DFT results

Task: estimate the PBE0-D3(BJ) result for the gas-phase reaction SiCl3OCH(CH2N(CH3)2)(CH3) → CH3N(CH3)CH2CHCH2 + SiCl3OH (remark: not checked against measurements).
Answer: heat of reaction, ΔH, at 298 K 85.0 kJ mol⁻¹ and ΔS at 298 K and 1 bar 206 J/(mol K)

Q: What does r²SCAN-D4//PBE0-D3(BJ) give for the gas-phase reaction RuF5 + SiH4 → RuHF4 + SiH3F (remark: not checked against measurements)?
A: The ΔrH(298 K) is -172.3 kJ mol⁻¹.

Task: estimate the PW6B95-D3(BJ)//ωB97X-D3(BJ) result for the gas-phase protolysis MoO2Cl2 + HN(CH3)2 → MoO2(N(CH3)2)Cl + HCl (remark: the same calculation in ωB97M-V missed its lab check on transition metals' reaction enthalpies).
Answer: reaction enthalpy ΔH_r (298 K) 10.4 kJ mol⁻¹

Task: estimate the r²SCAN-D4//PBE0-D3(BJ) result for the gas-phase reaction AlH2(Me-amd) → AlH(Me-amd) + H (Me-amd: N,N'-dimethylacetamidinate) (remark: not checked against measurements).
Answer: heat of reaction, ΔH, at 298 K 347.6 kJ mol⁻¹

Q: What does ωB97M-V//ωB97X-D3(BJ) give for the gas-phase reaction Hf(N(CH3)2)4 + Si(NH2)4 → Hf(NHSi(NH2)3)(N(CH3)2)3 + HN(CH3)2 (second reactant: a molecular model of an amino group; surface modeled: silicon nitride) (remark: not checked against measurements; the new group bends back onto the metal, which a surface may not allow)?
A: The reaction enthalpy ΔH_r (298 K) is -45.6 kJ mol⁻¹, the Δ_rG(100 °C, 1 bar) is -45.8 kJ mol⁻¹, the Δ_rG(200 °C, 1 bar) is -45.7 kJ mol⁻¹, the Δ_rG(300 °C, 1 bar) is -45.5 kJ mol⁻¹ and the Δ_rG(400 °C, 1 bar) is -45.3 kJ mol⁻¹.

Q: What does r²SCAN+rVV10//PBE0-D3(BJ) give for the gas-phase reaction ZrCpCl3 → ZrCpCl2 + Cl (remark: not checked against measurements)?
A: The heat of reaction, ΔH, at 298 K is 463.9 kJ mol⁻¹.

Task: estimate the PBE0-D3(BJ)//ωB97X-D3(BJ) result for the gas-phase formation of TiHCl3 and SiH3SiH2Cl from TiCl4 and Si2H6 via ligand exchange (remark: not checked against measurements).
Answer: reaction enthalpy ΔH_r (298 K) 89.1 kJ mol⁻¹

Task: estimate the CCSD(T)//PBE0-D3(BJ) result for the gas-phase reaction Ti(N(CH3)2)2Cl2 → TiH(N(CH3)2)Cl2 + CH3NCH2 (remark: not checked against measurements).
Answer: heat of reaction, ΔH, at 298 K 225.3 kJ mol⁻¹

Task: estimate the ωB97M-V//PBE0-D3(BJ) result for the gas-phase reaction CF2CCHC(CF2)OH → CF2CCCCF2 + H2O (remark: not checked against measurements).
Answer: heat of reaction, ΔH, at 298 K 135.1 kJ mol⁻¹

Task: estimate the PW6B95-D3(BJ)//ωB97X-D3(BJ) result for the gas-phase oxidative addition Pt(CH3)2(CO)2 + SiH4 → PtH(SiH3)(CH3)2(CO)2 (remark: the same calculation in ωB97M-V missed its lab check on transition metals' reaction enthalpies).
Answer: reaction enthalpy ΔH_r (298 K) 39.3 kJ mol⁻¹

Task: estimate the PBE0-D3(BJ)//ωB97X-D3(BJ) result for the formation of RhH2Cl(PF3) from RhCl(PF3) and H2 by gas-phase oxidative addition (remark: the same calculation in ωB97M-V missed its lab check on transition metals' reaction enthalpies).
Answer: reaction enthalpy ΔH_r (298 K) -123.4 kJ mol⁻¹

Q: What does r²SCAN-D4//PBE0-D3(BJ) give for the gas-phase reaction WBr5 + SiH4 → WHBr4 + SiH3Br (remark: not checked against measurements; spin-orbit coupling is treated only roughly)?
A: The ΔrH(298 K) is 7.2 kJ mol⁻¹.

Q: What does r²SCAN+rVV10//PBE0-D3(BJ) give for the gas-phase reaction CH2CHCHCHCCH → CHCCHCHCCH + H2 (remark: not checked against measurements)?
A: The heat of reaction, ΔH, at 298 K is 193.3 kJ mol⁻¹.

Q: What does r²SCAN-D4//PBE0-D3(BJ) give for the gas-phase reaction InBr3 + NH3 → InBr2(NH2) + HBr (remark: not checked against measurements)?
A: The ΔrH(298 K) is 110.3 kJ mol⁻¹.

Task: estimate the CCSD(T)//PBE0-D3(BJ) result for the gas-phase reaction SiH2(CH3)2 → Si(CH3)2 + H2 (remark: not checked against measurements).
Answer: heat of reaction, ΔH, at 298 K 231.6 kJ mol⁻¹

Task: estimate the r²SCAN-D4//PBE0-D3(BJ) result for the gas-phase reaction Zn(C2H5)I → Zn(C2H5) + I (remark: not checked against measurements).
Answer: heat of reaction, ΔH, at 298 K 326.1 kJ mol⁻¹

Q: What does PBE0-D3(BJ) give for the gas-phase reaction Sc(iPr-amd)3 + H2O → Sc(OH)(iPr-amd)2 + HiPr-amd (iPr-amd: N,N'-diisopropylacetamidinato) (remark: not checked against measurements)?
A: The ΔrH(298 K) is 28.2 kJ mol⁻¹ and the reaction entropy change at 298 K, 1 bar is 94 J/(mol K).

Task: estimate the r²SCAN+rVV10//PBE0-D3(BJ) result for the gas-phase reaction RuH2(PF3)4 → Ru(PF3)4 + H2 (remark: not checked against measurements).
Answer: heat of reaction, ΔH, at 298 K 154.0 kJ mol⁻¹

Task: estimate the CCSD(T)//PBE0-D3(BJ) result for the gas-phase reaction MgI2 + NH3 → MgI(NH2) + HI (remark: not checked against measurements).
Answer: ΔrH(298 K) 130.8 kJ mol⁻¹

Task: estimate the PBE0-D3(BJ) result for the gas-phase reaction Al(N(CH3)2)2(hfac) → Al(N(CH3)2)(hfac) + N(CH3)2 (hfac: hexafluoroacetylacetonate) (remark: not checked against measurements).
Answer: heat of reaction, ΔH, at 298 K 275.0 kJ mol⁻¹ and ΔS at 298 K and 1 bar 184 J/(mol K)

Task: estimate the r²SCAN-D4//ωB97X-D3(BJ) result for RhF6 + CH3 → RhF5 + CH3F (abstraction, gas phase) (remark: the same calculation in ωB97M-V missed its lab check on transition metals' reaction enthalpies).
Answer: reaction enthalpy ΔH_r (298 K) -178.2 kJ mol⁻¹

Task: estimate the ωB97M-V//ωB97X-D3(BJ) result for the gas-phase protolysis GeCl4 + HCOOH → GeCl3OCHO + HCl.
Answer: reaction enthalpy ΔH_r (298 K) 31.1 kJ mol⁻¹, Δ_rG(100 °C, 1 bar) 33.7 kJ mol⁻¹, Δ_rG(200 °C, 1 bar) 34.6 kJ mol⁻¹, Δ_rG(300 °C, 1 bar) 35.3 kJ mol⁻¹ and Δ_rG(400 °C, 1 bar) 36.0 kJ mol⁻¹

Q: What does CCSD(T)//PBE0-D3(BJ) give for the gas-phase reaction CH3CH(CH3)CHC(CH3)CH3 → Hdmpd + H2 (Hdmpd: 2,4-dimethyl-1,3-pentadiene) (remark: not checked against measurements)?
A: The heat of reaction, ΔH, at 298 K is 114.9 kJ mol⁻¹.

Q: What does PW6B95-D3(BJ)//ωB97X-D3(BJ) give for the gas-phase formation of AlH2(CH3) and BH2CH3 from AlH(CH3)2 and BH3 via ligand exchange (remark: not checked against measurements)?
A: The reaction enthalpy ΔH_r (298 K) is -13.2 kJ mol⁻¹.